{"compound": "Sr2RuTaO6", "space_group": "Fm-3m", "method": "DFT-r2SCAN", "plasma frequency [eV]": 2.25, "Fermi-surface rms average of v_F [×10⁵ m/s]": 2.82, "bulk resistivity × electron mean free path [×10⁻¹⁶ Ω m²]": 28.9, "spin polarization of the current [%]": -100}
{"compound": "Y₂ON", "space_group": "C2/c, #15", "method": "DFT-r2SCAN", "reflectance trough wavelength [nm]": 420, "reflectance at the dip [%]": 1}
{"compound": "SrIrSbO₆", "space_group": "P-31c, #163", "method": "DFT-r2SCAN", "avg. Bader vol. (Sr) [Å3]": 17.9, "avg. Bader vol. (Ir) [Å3]": 11.6, "avg. Bader vol. (Sb) [Å3]": 9.3, "avg. Bader vol. (O) [Å3]": 15.1}
{"compound": "Ca₃MgN₂", "space_group": "C2/m, #12", "method": "r²SCAN+rVV10", "shortest Mg–N bond length [Å]": 2.14, "shortest Ca–N bond length [Å]": 2.35}
{"compound": "TlAgZrCl6", "space_group": "P-31c", "method": "r²SCAN+rVV10", "magnitude of C_Q(Zr) [MHz]": 3.43, "frequency of the uppermost Zr NQR line [MHz]": 1.03, "V_zz(Cl) [×10²¹ V/m²]": 5.10, "η of the EFG at Cl": 0.79, "magnitude of C_Q(Cl) [MHz]": 10.1, "frequency of the uppermost Cl NQR line [MHz]": 5.53}
{"compound": "La₃P₂S", "space_group": "P-3m1, #164", "method": "r²SCAN+rVV10", "resistivity–mean free path product along the worst axis [×10⁻¹⁶ Ω m²]": 31.0}
{"compound": "Nb₂V₃Ga", "space_group": "R-3m, #166", "method": "DFT-r2SCAN", "atomic volume [Å³/atom]": 15.1}
{"compound": "SrMgZnGa₂", "space_group": "I-4m2, #119", "method": "DFT-r2SCAN", "average Bader charge of Sr [e]": 1.35, "average Bader charge of Mg [e]": 1.44, "average Bader charge of Zn [e]": -0.39, "average Bader charge of Ga [e]": -1.20}
{"compound": "BaNi", "space_group": "P6₃/mmc, #194", "method": "r²SCAN+rVV10", "bulk modulus K [GPa]": 21}
{"compound": "Ba₆RhF", "space_group": "C2/m, #12", "method": "r²SCAN+rVV10", "electronic density of states at the Fermi level N(E_F) [per eV per atom]": 0.68}
{"compound": "TlMnSnBr5", "space_group": "C2/c", "method": "r²SCAN + SOC", "MAE per unit volume [MJ/m³]": 0.032, "magnetocrystalline anisotropy energy [meV per magnetic atom]": 0.056}
{"compound": "C₁₈H₁₄Te", "space_group": "C2/c, #15", "method": "r²SCAN+rVV10", "electron mass parallel to the b-axis [m0]": 2.2, "m_e* at 20° from [101] [m0]": 3.3}
{"compound": "Y2Cu4InGe3", "space_group": "P-4m2", "method": "DFT-r2SCAN", "In 5p electron count per atom (filled states)": 2.4, "normalized first moment of the occupied In 5p projected density of states about E_F [eV]": -3.88, "Ge 4s electron count per atom (filled states)": 1.4, "normalized first moment of the occupied Ge 4s projected density of states about E_F [eV]": -9.08, "Ge 4p electron count per atom (filled states)": 3.3, "normalized first moment of the occupied Ge 4p projected density of states about E_F [eV]": -3.30}
{"compound": "Ti2Nb4Si3C3", "space_group": "C2/c", "method": "DFT-r2SCAN", "shortest Ti–C bond length [Å]": 2.13, "shortest Nb–C bond length [Å]": 2.19, "shortest Ti–Si bond length [Å]": 2.63}
{"compound": "Rb2NaPdF6", "space_group": "I4/mmm", "method": "DFT-r2SCAN", "distance to the convex hull [meV atom⁻¹]": 0.0, "cohesion energy [eV/atom]": 3.69, "ρ [g/cm3]": 4.40, "expt.": "density 4.38 g/cm³ (tetragonal, 298 K, X-ray)"}
{"compound": "BaCu2In", "space_group": "R-3m", "method": "DFT-r2SCAN", "resistivity–mean free path product along the worst axis [×10⁻¹⁶ Ω m²]": 53.4}
{"compound": "K₂Sc₂Bi₂S", "space_group": "I4/mmm, #139", "method": "r²SCAN+rVV10", "reflectance trough wavelength [nm]": 710, "reflectance at the dip [%]": 33}
{"compound": "Na₂Sn(OH)₆", "space_group": "R-3, #148", "method": "r²SCAN+rVV10", "stiffness matrix element C11 [GPa]": 84.2, "stiffness matrix element C12 [GPa]": 26.9, "stiffness matrix element C13 [GPa]": 11.6, "stiffness matrix element C33 [GPa]": 68.5, "stiffness matrix element C44 [GPa]": 17.4, "stiffness matrix element C14 [GPa]": 0.1}
{"compound": "Sr₃Zn₂", "space_group": "P4/mbm, #127", "method": "DFT-r2SCAN", "atomic volume [Å³/atom]": 35.1}
{"compound": "ThCr2Si2-type KNi₂Se₂", "space_group": "I4/mmm, #139", "method": "DFT-r2SCAN", "stiffness matrix element C11 [GPa]": 93.2, "stiffness matrix element C12 [GPa]": 23.8, "stiffness matrix element C13 [GPa]": 27.5, "stiffness matrix element C33 [GPa]": 59.2, "stiffness matrix element C44 [GPa]": 21.4, "stiffness matrix element C66 [GPa]": 32.1}
{"compound": "Sc5Ga2Te", "space_group": "I4/mcm", "method": "DFT-r2SCAN", "NN Ga–Ga separation [Å]": 2.71, "shortest Sc–Ga bond length [Å]": 2.83, "shortest Sc–Te bond length [Å]": 3.06}
{"compound": "BaCrIO₆", "space_group": "P312, #149", "method": "DFT-r2SCAN", "Ba 5p electron count per atom (filled states)": 5.9, "centre of gravity of the occupied Ba 5p states with respect to the top of the valence band [eV]": -11.28, "Cr 3d electron count per atom (filled states)": 4.1, "centre of gravity of the occupied Cr 3d states with respect to the top of the valence band [eV]": -1.92, "I 5p electron count per atom (filled states)": 1.4, "centre of gravity of the occupied I 5p states with respect to the top of the valence band [eV]": -7.21}
{"compound": "Nd₃Sb₅O₁₂", "space_group": "I-43m, #217", "method": "DFT-r2SCAN", "shear modulus μ [GPa]": 42.3, "E [GPa]": 104, "ν": 0.23, "ρ [g/cm3]": 6.08, "bulk modulus [GPa]": 63.8, "A^U": 0.04}
{"compound": "BaSrCu₂O₄", "space_group": "P4/mmm, #123", "method": "DFT-r2SCAN", "site-averaged Cu spin moment (incl. induced contributions) [Bohr magnetons]": 0.54}
{"compound": "Y₂RhIr₃Ga₄", "space_group": "P-4m2, #115", "method": "DFT-r2SCAN", "avg. Bader vol. (Y) [Å3]": 15.3, "avg. Bader vol. (Rh) [Å3]": 19.3, "avg. Bader vol. (Ir) [Å3]": 25.0, "avg. Bader vol. (Ga) [Å3]": 13.5}
{"compound": "CaHgO₂", "space_group": "R-3m, #166", "method": "DFT-r2SCAN", "avg. Bader vol. (Ca) [Å3]": 11.9, "avg. Bader vol. (Hg) [Å3]": 25.1, "avg. Bader vol. (O) [Å3]": 16.0}
{"compound": "Zn₇Al", "space_group": "I4/mmm, #139", "method": "DFT-r2SCAN", "interband ε_2 at 0.5 eV": 156, "interband ε_2 at 0.75 eV": 36, "interband ε_2 at 1 eV": 14, "interband ε_2 at 1.25 eV": 7.4, "interband ε_2 at 1.5 eV": 4.6, "interband ε_2 at 2 eV": 2.7}
{"compound": "BaPdPtGa2", "space_group": "I-4m2", "method": "DFT-r2SCAN", "absorption cross section per unit volume of a small sphere in water from 400 to 700 nm [μm²/μm³]": 31, "absorption cross section per unit volume of a small sphere in water from 700 to 1350 nm [μm²/μm³]": 5.3}
{"compound": "NaTbSnCl6", "space_group": "P-31c", "method": "r²SCAN+rVV10", "remark": "4f levels left out", "calculated min. direct gap [eV]": 3.78, "calculated band-gap energy (incl. SOC) [eV]": 3.41, "calculated E_g^dir (with SOC) [eV]": 3.56}
{"compound": "AgAl₄", "space_group": "Immm, #71", "method": "DFT-r2SCAN", "absorption cross section per unit volume of a small sphere in water from 400 to 700 nm [μm²/μm³]": 5.9, "absorption cross section per unit volume of a small sphere in water from 700 to 1350 nm [μm²/μm³]": 1.4}
{"compound": "Na₂Am(CO₃)(PO₄)", "space_group": "P2₁/m, #11", "method": "DFT-r2SCAN", "hole effective density of states (Nv) at 300 K [cm^-3]": 2.7e+20, "E(VB) − E(VB−1) in the spin channel of the valence-band maximum [eV]": 0.00, "absolute energy difference between the majority- and minority-spin VBMs [eV]": 1.69}
{"compound": "Rb3Mn2H9", "space_group": "R-3c", "method": "r²SCAN shifted to the HSE06 gap", "calculated absorption onset energy minus bandgap [eV]": 0.00, "photon energy at which the direct absorption coefficient reaches 10 μm⁻¹ [eV]": 2.61, "direct optical absorption coefficient α at λ = 589 nm [per μm]": 0.00, "limiting efficiency of a 0.5-micrometre-thick solar cell based on the direct absorption spectrum [%]": 11.8}